We ran PET-MAD-S 1.6+D3(BJ) (machine-learned potential) on trigonal NaGeSb in P3m1 and found that its lowest zone-centre optic mode frequency (negative when imaginary) is 109.0 cm-1.
When NbAuLi in Cmme is calculated with optB88-vdW, the electronic DOS in a window of about ±0.2 eV centered on the Fermi energy is 0.469 states/eV per atom.
We ran HISS on tetragonal Mg-Cd-Sc-Zr compound MgCdSc8Zr2 in I4/mmm (under biaxial strain of +1.6% in the (110) plane) and found that its electronic DOS in a window of about ±0.4 eV centered on the Fermi energy is 0.980 states/eV per atom, its ΔE vs. the undeformed cell is 5.625 meV per atom and its avg. in-plane stress (+ = tension) is 2.305 GPa.
We ran PET-MAD-S 1.6 (machine-learned potential) on orthorhombic Rh6AsP3 in Fmm2 (remark: doubtful: the cell and its end members may not have kept one structure) and found that its excess enthalpy over a mechanical mixture of P-4m2 Rh3P2 and P-4m2 Rh3As2 is 3.471 meV per atom.